Computed values

According to HSE06 on r2SCAN+rVV10 geometries, the 6-cation-layer CeO$_{2}$(100) slab (fluorite, Fm-3m) in vacuum (with 1 × (O replaced by NH) on each face per 29 Å² cell) (remark: not checked against measurements; sensitive to the arrangement of H; the k-mesh can miss a band edge) has an ionisation energy (mean of both faces) of 6.19 eV, an electron affinity (mean of both faces) of 4.07 eV and a theoretical band gap (counting any surface states) of 2.1 eV.